Calculated properties

One H2O molecule in Al<sub>2</sub>SiO<sub>5</sub> (amorphous) (at one cell's bottleneck, in a ring of 5 Al, 3 Si and 8 O atoms, centred 1.45 Å from the nearest atom of the undisturbed glass, closest contact H to O 1.65 Å, at the transition state) was studied in r²SCAN+rVV10 (remark: a learned potential made the glass; bonds of the glass change; for the intact gas, which may also react with the glass; one of the path's saddles is unconfirmed, so the barrier may be too low; a lower path may be missing), where its harmonic wavenumber of the guest with the glass held still (7th highest mode) equals 550 cm-1 and its harmonic wavenumber of the guest with the glass held still (8th highest mode) equals 300 cm-1.

A Ga atom (bonded to 4 O; 2.97 Å from the defect) at interstitial H (charge -1; as H on metal; nearest metals Ga at 1.6 Å, Ga at 2.1 Å, In at 2.9 Å, Ga at 3.0 Å and Ga at 3.0 Å) in amorphous In-Ga oxide (In:Ga = 1:5) was studied in HSE06 on r²SCAN geometries (remark: such values missed their lab check; a learned potential made the glass; usually not the lowest form at this charge; the sign means little, as η is near 1), where its quadrupole coupling C_Q of ⁷¹Ga equals -11.3 MHz.

Within RPBE, F at the Cu/TiN coincidence phase boundary with (111) planes facing each other and Ti-terminated TiN (solute coverage 1 atom per 0.66 nm², 4:3 coincidence cell, 30° rotation, TiN strained -2.4% and -2.4%) (remark: not checked against measurements; an idealized interface, with no sites tried inside the TiN) is found to have a segregation energy from a substitutional site in bulk Cu (negative if bound) (most stable site) of -1.45 eV.

tricarbonyl(1,3-cyclohexadiene)ruthenium adsorbed on Mo(110), with half a layer of O in threefold hollows (2×1) (intact molecule, surface coverage 0.89 nm^-2) was studied in r²SCAN+rVV10 (remark: a bond of the surface opens), where its largest change in Ru-C bond length on adsorption equals 0.132 Å and its largest change in C-C bond length on adsorption equals -0.033 Å.

A N atom occupying an O lattice site paired with a N atom occupying an O lattice site in zircon-type ZrSiO<sub>4</sub> (charge -1, spin 1/2, about C1 symmetry, nucleus: O with 1 Si at 1.63 Å and 2 Zr at 2.13 to 2.26 Å, 2.81 Å from the atom with the most spin) was studied in PBEsol on HSE06 geometries (remark: this charge is never the stable one; the sign means little, as η is near 1), where its quadrupole coupling eQVzz/h of ¹⁷O equals -2.31 MHz.

B on C's site next to Mg on Si's site in 4H-SiC in P63mc (on the quasi-cubic site of C and the quasi-cubic site of Si, net spin 0 μB at charge -1 and 1 μB at charge -2, in a metastable form at charge -1) was studied in DD-r²SCAN (remark: such values missed their lab check), where its relaxation energy (charge -1, from the geometry of charge -2) equals 0.40 eV, its Huang Rhys factor (charge -1, from the geometry of charge -2) equals 5.7, its effective phonon energy (charge -1, along the -1/-2 configuration coordinate) equals 63 meV, its relaxation energy (charge -2, from the geometry of charge -1) equals 0.44 eV, its Huang Rhys factor (charge -2, from the geometry of charge -1) equals 5.9 and its effective phonon energy (charge -2, along the -1/-2 configuration coordinate) equals 69 meV.

Within r²SCAN+rVV10, a reconstructed hydroxylated tetragonal SrTiO<sub>3</sub>(001), SrO-terminated, with OH bridging two Sr and lattice OH, after replacing 1.7 OH per nm² by Cl (A = 1.21 nm² per surface cell) is found to have a mean Bader charge before the modification (surface Sr bonded to 1 Cl of the added atoms) of 1.63 e, a mean Bader charge after the modification (surface Sr bonded to 1 Cl of the added atoms) of 1.62 e, a mean length of the intact back bonds to O before the modification (surface Sr bonded to 1 Cl of the added atoms) of 2.613 Å and a mean length of the intact back bonds to O after the modification (surface Sr bonded to 1 Cl of the added atoms) of 2.601 Å.

Within r²SCAN+rVV10, wurtzite AlN with In on 8.33% of the cation sites and La on 8.33% of the cation sites (stress-free, one quasi-random Al40In4La4N48 cell, uniform polarization reversal through the layered hexagonal structure) (remark: this method missed its lab check; real films switch at far lower fields) is found to have an intrinsic coercive field from the path's steepest slope (forward) of 33.9 MV/cm and an intrinsic coercive field from the path's steepest slope (backward) of 33.3 MV/cm.

Ba-doped polar orthorhombic Hf<sub>0.5</sub>Zr<sub>0.5</sub>O<sub>2</sub> (Pca2₁) with Ba on 3.12% of cation sites and charge-compensating vacancies on 1.56% of O sites ((111) layer under equibiaxial strain of 0%, one Zr<sub>16</sub>Hf<sub>15</sub>BaO<sub>63</sub> special quasi-random cell, domain-wall-free switching with interchange of spacer and polar sublayers) was studied in r²SCAN+rVV10 (remark: not checked against measurements), where its switching barrier equals 67.2 meV per formula unit, its energy of the reversed state relative to the start, with the dopants left in place equals 29.3 meV per formula unit, its spontaneous polarization (half the charge switched along c) equals 49.3 μC/cm² and its spontaneous polarization (normal to the film) equals 28.7 μC/cm².

Within HSE06 on r²SCAN geometries, a Zn atom (bonded to 5 O; to 4 O without the defect; 3.73 Å from the defect) at interstitial H (charge +1; as a hydroxyl; nearest metals Zn at 2.3 Å, Zn at 2.4 Å, Zn at 2.5 Å, Zn at 2.5 Å and Zn at 2.8 Å) in amorphous In-Zn mixed oxide with a molar In-to-Zn ratio of 1:5 (remark: such values missed their lab check; a learned potential made the glass) is found to have a quadrupole coupling C_Q of ⁶⁷Zn of -24.6 MHz.

V on Cu's site in amorphous Cu50Ta50 (mean over sites) was studied in r2SCAN (remark: this method missed its lab check; a learned potential made the glass; only 1 site gave a value; sites were chosen for an easy hop of the host's atom), where its activation energy of the vacancy hop relative to Cu's own (barrier difference less binding) equals 0.01 eV.

Within r²SCAN ΔSCF, F on O's site next to La on Hf's site in monoclinic HfO2 in P21/c (charge -2, on the O site with 3 Hf at 2.04 to 2.14 Å, atom: Hf with 1 F at 2.07 Å and 6 O at 2.11 to 2.29 Å, 2.1 Å from the defect) (remark: such values missed their lab check, which had only other elements; the frozen core may make Hf's shifts 10 to 20% too large) is found to have a core-level Hf 4f binding-energy shift (relative to the perfect crystal) of -1.36 eV, an initial-state part of the Hf 4f shift (relative to the perfect crystal) of -0.56 eV and a final-state (screening) part of the Hf 4f shift (relative to the perfect crystal) of -0.80 eV.

Within RPBE//rev-vdW-DF2, CH2C(O)CHCCH adsorbed on Al-terminated NiAl(100) (remark: the same calculation in rev-vdW-DF2 missed its lab check) is found to have a formation energy (against CH4(g), H2O(g) and H2(g)) of 5.12 eV.

Within DD-r²SCAN, B on Si's site next to interstitial Fe in diamond cubic Si in Fd-3m (net spin 4 μB at charge +1 and 3 μB at charge 0) (remark: such values missed their lab check) is found to have an emission width at 0 K (electron capture at charge +1) of 0.11 eV.

silicon interstitial in amorphous ZrB<sub>2</sub> (starting positions at the largest voids, after relaxation, mean over sites) was studied in RPBE on r²SCAN geometries (remark: the same calculation in r2SCAN missed its lab check; a learned potential made the glass; other atoms move most in some hops; single hops understate the barrier to diffusion), where its barrier of the easiest single hop equals 1.55 eV and its solution energy at the easiest hop's saddle (against bulk Si) equals 1.86 eV.

a Si dangling bond (backed by three C) near the interface of SiO2 on the polar faces of 4H-SiC (0.8 Å into the 4H-SiC from interface 1, the Si face, (0001), of 4H-SiC against SiO2, total charge 0, reaction: among the atoms of Si-H + H2S, a step that breaks Si-H and S-H and forms Si-H, Si-S and O-H) was studied in HISS (remark: one path at one site in one model; not checked against measurements), where its energy of the initial state relative to the neutral passivated site alone and H2S in the gas equals 0.84 eV and its energy of the final state relative to the neutral passivated site alone and H2S in the gas equals 1.88 eV.

OH adsorbed on Al/Cu-terminated η2-CuAl(001) (axes b < c < a) was studied in r²SCAN+rVV10//rev-vdW-DF2 (remark: the same calculation in rev-vdW-DF2 missed its lab check), where its formation energy (against H2O(g) and H2(g)) equals -1.43 eV.

A surface Zn atom (bonded to 2 O and F, and to I of the adsorbate; 1.1 Å below the adsorbate-free surface's top heavy atom) beside reacted SiH2I2 (split into FH2ISi (with F from the slab, with no bond to the surface) and I (on Zn)) on fluorinated hexagonal (wurtzite) ZnO(10-10) with a surface F density of 11.9 nm⁻² (surface coverage 0.75 nm⁻²) was studied in r²SCAN on r²SCAN+rVV10 geometries (remark: the surface is metastable, as it has a lower form; other products may be lower), where its Bader charge of Zn (ground state) equals 1.21 e and its Bader charge of Zn (with the core hole, counting its charge) equals 1.73 e.

Within LAK on r²SCAN geometries, an O atom (bonded to 2 Ga and 1 Zn; 2.61 Å from the defect) at interstitial H (charge -1; as H on metal; nearest metals Ga at 1.5 Å, Ga at 2.4 Å, Ga at 2.6 Å, Ga at 3.0 Å and Ga at 3.1 Å) in amorphous Ga-Zn mixed oxide with a molar Ga-to-Zn ratio of 5:1 (remark: such values missed their lab check; a learned potential made the glass; usually not the lowest form at this charge) is found to have a quadrupole coupling C_Q of ¹⁷O of 4.89 MHz.

Within r2SCAN, a Zn atom (bonded to 4 O; to 5 O without the defect; 2.57 Å from the defect) at an O vacancy with one H 3.1 Å away (charge -1; as H on metal; the missing O was bonded to 1 Ga and 2 Zn; the metals nearest to the vacant site are Zn at 1.6 Å, Ga at 1.6 Å, Zn at 2.2 Å, Zn at 2.6 Å and In at 3.3 Å) in In-Ga-Zn oxide (amorphous, 2:1:1 metal atomic ratio) (remark: such values missed their lab check; a learned potential made the glass; the structure isn't a minimum in HSE06; it may ionize in a larger cell; metals trap two of the electrons, and in HSE06 such forms are almost never as stable as charge +1) is found to have a quadrupole coupling C_Q of ⁶⁷Zn of -20.4 MHz and a field-gradient asymmetry η of 0.51.

Within DD-PBE0 on HSE06 geometries, a La atom occupying a Zr lattice site paired with an O monovacancy in baddeleyite (ZrO<sub>2</sub>) (charge +2, spin 1/2, on the O site with 3 Zr at a mean 2.09 Å, about C1 symmetry, nucleus: Zr with 7 O at 2.07 to 2.22 Å, 4.37 Å from the atom with the most spin) is found to have a quadrupole coupling eQVzz/h of ⁹¹Zr of -40.7 MHz and a net spin on the atom (in its Voronoi cell) of 0.001 electrons.

Within LDA, a bilayer of BiTeI (Te-Bi-I from the bottom) sliding from AbC AbC to AbC BcA stacking (stacking sequence read from the bottom up, capital letters denote anions) (remark: not checked against measurements; the LDA lacks long-range dispersion) is found to have an interlayer binding energy (in AbC AbC stacking) of 11.65 meV/Å².

A C atom occupying a Si lattice site paired with a Hf atom occupying a Si lattice site in beta-Si<sub>3</sub>N<sub>4</sub> (total magnetic moment 1 μB for q = +1 and 0 μB for q = 0, metastable configuration at q = +1) was studied in HSE06 (remark: such energies were too low in their lab check), where its vertical emission energy if radiative (electron capture at charge +1) equals 4.68 eV and its vertical photoionization energy (hole release from charge +1) equals 1.09 eV.

An ordered monolayer of the amine C4H11N (R-NH2 → RNH2*, R = butyl) on bare Re(0001) (3.81 molecules per nm², 1 per cell) was studied in rev-vdW-DF2 (remark: this kind of calculation missed its lab check; such tilts were far too large), where its tilt of the tails from the surface normal equals 54 degrees.

an O vacancy near the interface of orthorhombic HfO<sub>2</sub>(100) on amorphous SiO<sub>2</sub> (5.7 Å into orthorhombic HfO<sub>2</sub> from interface 2, site bonded to 3 Hf) was studied in r2SCAN (remark: one site in one model; a metastable level in HSE06; the same calculation in HSE06 missed its lab check), where its transition level above valence band of orthorhombic HfO2 (0/-1) equals 4.47 eV and its transition level above valence band of orthorhombic HfO2 (-1/-2) equals 4.47 eV.

Within DD-r²SCAN, Mg on In's site next to Sn on In's site in bixbyite In2O3 in Ia-3 (in its lowest form at each charge) (remark: the supercell may bias an open shell's anisotropy; not checked against measurements) is found to have a lowest principal value of the elastic dipole (positive if it expands the crystal) (charge +1, Fermi level at the valence band top) of -9.0 eV, a middle principal value of the elastic dipole (positive if it expands the crystal) (charge +1, Fermi level at the valence band top) of -6.1 eV and a highest principal value of the elastic dipole (positive if it expands the crystal) (charge +1, Fermi level at the valence band top) of -3.7 eV.

Within r²SCAN+rVV10//rev-vdW-DF2, the reaction Ru(C2H5)Cp(CO)2* + O* → Ru(C2H5)(CO)2* + cyclo[CH(O)CHCHCHCH]* on Ru(10-11) (remark: this method puts whole depositions too far uphill) is found to have a reaction energy (each species adsorbed separately) of -0.36 eV.

An In atom (bonded to 6 O; 2.95 Å from the defect) at interstitial H (charge +1; as a hydroxyl; nearest metals In at 2.8 Å, In at 2.9 Å, In at 2.9 Å, In at 3.0 Å and In at 3.0 Å) in In-Ga-Zn oxide (amorphous, 10:1:1 metal atomic ratio) was studied in r2SCAN (remark: such values missed their lab check, which had only other elements; a learned potential made the glass; includes a lasting rearrangement of the glass), where its quadrupole coupling C_Q of ¹¹⁵In equals 117 MHz and its field-gradient asymmetry η equals 0.49.

BF3 adsorbed on bare AlN(10-10) (coverage 1.08 per nm², intact) was studied in rev-vdW-DF2//r²SCAN+rVV10 (remark: not checked against measurements; at best metastable, as a reacted form is lower in r2SCAN+rVV10; a bond of the surface opens), where its adsorption energy (negative if bound) equals -0.29 eV.

Randomly distributed substitutional Cu on Al sites in Al-Sc compound Al<sub>3</sub>Sc in Pm-3m, #221 (defect-to-lattice-site ratio 2.9:100, corresponding to 4% of the aluminum positions) was studied in PBEsol, where its shortest distance from Cu to the nearest Cu equals 2.90 Å, its shortest distance from Cu to the nearest Sc equals 2.87 Å, its shortest distance from Cu to the nearest Al equals 2.72 Å, its shortest distance from Sc to the nearest Sc equals 4.00 Å, its shortest distance from Sc to the nearest Al equals 2.80 Å and its shortest distance from Al to the nearest Al equals 2.76 Å.

the conversion of [Sr(H<sub>2</sub>O)<sub>9</sub>]²⁺ to dissolved [Sr(C<sub>3</sub>H<sub>2</sub>O<sub>4</sub>)(H<sub>2</sub>O)<sub>7</sub>] in water with uptake of one C<sub>3</sub>H<sub>2</sub>O<sub>4</sub>²⁻ and loss of 2 H<sub>2</sub>O (ligand, in any protonation state: malonate) was studied in ωB97M-V/SMD//B3LYP-D4 with 12 explicit outer waters (remark: this method missed its lab check; the method's mean absolute error on like measurements is 2.5 log units), where its log10 of the binding constant at 25 °C equals 2.5 and its standard Gibbs energy of reaction at 25 °C equals -14.0 kJ/mol.

Within HISS + transition-state theory with r²SCAN prefactors, H interstitial in amorphous InGaZnO<sub>4</sub> (cooling rate 270 K/ps) (168-atom cell, configuration 1) (remark: a learned potential made the glass; the activation energy is too high, to judge by measurements) is found to have a log10 of the diffusivity's Arrhenius prefactor in cm²/s (charge +1, 100 to 400 °C) of -0.8.